r²SCAN+rVV10 gives trigonal PtHfSe2Te2 [P3m1, no. 156] a formation energy per atom of -0.82 eV per atom.
DFT-PBE gives tetragonal Nb2ScKO6 [P4/mmm, no. 123] a V/N of 12.8 Å³/atom.
DFT (LDA) predicts that rhombohedral GeTi3O8 [R3m, no. 160] (+2.4% biaxial strain in the (0001) plane) has a strain energy Es of 9.769 meV atom⁻¹ and an average in-plane normal stress (+ tensile, − compressive) of 2.931 GPa.
DFT-PBE gives a nanosheet of BiSb3S6 (+1% uniaxial strain in its plane, at right angles to a shortest lattice vector) a directional harmonic mean hole mass ⟨1/mh*⟩⁻¹ of 4.849 m_e, a strain energy Es of 0.005 meV atom⁻¹ and a 2D uniaxial stress σ (positive in tension) of 0.058 N/m.
rev-vdW-DF2 gives monoclinic Al3B5N8 [C2, no. 5] a V/N of 8.8 Å³/atom.
PBEsol+D3(BJ) gives GeSn7 [P-43m] (-0.8% uniaxial strain along [110]) a density of states N(E) averaged over approximately EF ± 0.2 eV of 0.077 states/eV per atom.
DFT-r2SCAN predicts that orthorhombic CrNaK4O4 [Pmmn, no. 59] has a highest spin magnetic moment among all atomic sites of 2.730 μ_B.
PET-OMat-S (machine-learned potential) gives cubic ZrN2 [Fm-3m, no. 225] (at 6 GPa) a V/N of 11.5 Å³/atom.